Calculated properties

- K2NaMnF6 (I4/mmm), +2.4% biaxial strain in the (001) plane: DFT-PBE V/N 15.7 Å^3/atom
- monoclinic Ge3N8Si3 (Pm), +1% [001] uniaxial strain, lateral dimensions fixed: DFT-PBEsol mean nearest-neighbour (NN) spacing 1.774 angstrom, shortest Ge–neighbor distance in the first coordination shell 1.824 angstrom, maximum distance from Ge to its first-shell neighbors 1.887 angstrom